Within DFT-r2SCAN, a Si dangling bond (backed by three O) near the interface of SiO2 on Si(111) (4.8 Å into the amorphous SiO2 from interface 2, Fermi level at the VBM of Si, against H2 molecules) (remark: one site in one model; not checked against measurements) is found to have a formation energy from the H-passivated site (charge +1) of 2.29 eV and a formation energy from the H-passivated site (charge 0) of 1.95 eV.
Within DFT-HSE06, a near-interface dangling-bond defect on a C atom bonded to three Si atoms, in SiO2 on the polar (0001)/(000-1) surfaces of 4H-SiC (1.0 Å into the 4H-SiC from interface 2, the C face, (000-1), of 4H-SiC against SiO2, Fermi level at the VBM of 4H-SiC, against H2 molecules) (remark: one site in one model; not checked against measurements) is found to have a formation energy from the H-passivated site (charge +1) of 2.38 eV, a formation energy from the H-passivated site (charge 0) of 2.19 eV and a formation energy from the H-passivated site (charge -1) of 3.95 eV.
Within DFT-HSE06, a Si dangling bond (backed by two Si and one O) near the interface of Al-doped HfO2/SiO2 on Si(001) (0.6 Å into the Si from interface 1, the upper (001) face of Si against SiO2, Fermi level at the VBM of Si, against H2 molecules) (remark: one site in one model; not checked against measurements) is found to have a formation energy from the H-passivated site (charge +1) of 1.07 eV, a formation energy from the H-passivated site (charge 0) of 1.38 eV and a formation energy from the H-passivated site (charge -1) of 2.58 eV.
a Si dangling bond (backed by three N) near the interface of SiO2 on Si3N4 (model 2) (2.4 Å into the amorphous Si3N4 from interface 2, Fermi level at the VBM of amorphous Si3N4, against H2 molecules) was studied in DFT-r2SCAN (remark: one site in one model; not checked against measurements), where its formation energy from the H-passivated site (charge +1) equals 1.34 eV, its formation energy from the H-passivated site (charge 0) equals 1.75 eV and its formation energy from the H-passivated site (charge -1) equals 3.72 eV.